Calculated properties

AgCa (Pm3̄m) by MS-B86bl => DOS within ~0.4 eV of E_F 0.651 states/eV per atom
BiSc₄SeTe₂ (P2/m), W incorporated on the Bi sublattice, 1 in every 4 substituted by hybrid DFT (HSE06) => DOS within ~0.4 eV of E_F 0.427 states/eV per atom
Ag₃Bi₂Sc (C2/m) by DFT-PBEsol (remark: doubtful: the average over energy may be far from the value at the Fermi level itself, and can even change the other way) => DOS within ~0.4 eV of E_F 0.362 states/eV per atom
Co₂Si₂Zr (I4/mmm), Au incorporated on the Si sublattice, 1 in every 10 substituted by hybrid DFT (HSE06) => DOS within ~0.4 eV of E_F 0.325 states/eV per atom
bcc W by revTPSS => DOS within ~0.4 eV of E_F 0.517 states/eV per atom
Ca₃InO (Pm3̄m) by hybrid DFT (HSE06) => DOS within ~0.4 eV of E_F 0.444 states/eV per atom
Al₆CoNi₂Pt₃ (C2/m) by hybrid DFT (HSE06) (remark: not the ground state) => DOS within ~0.4 eV of E_F 0.244 states/eV per atom, spin polarization near E_F -1.69 %, maximum local spin moment 1.731 μB
Ba₅BiPd₂ (Fmmm) by DFT (r2SCAN) => DOS within ~0.4 eV of E_F 0.801 states/eV per atom